Calculated properties

interstitial F atom in the vicinity of the a-HfO$_2$/a-InGa$_3$Zn$_2$O$_8$ interface, in HfO$_2$ (amorphous), d = 0.1 Å from interface 1, bonded neighbours 1 Hf + 1 Zn and 2 Hf + 1 Zn in charge states +1 and -1, respectively / TASK (remark: one site in one model; one charge is only metastable; the glass itself may hold the carrier; involves a charge at which the stack's own anions bond to each other; the same calculation in HSE06 missed its lab check) / (+1/0) charge transition level above the VBM of amorphous InGa$_3$Zn$_2$O$_8$ -0.22 eV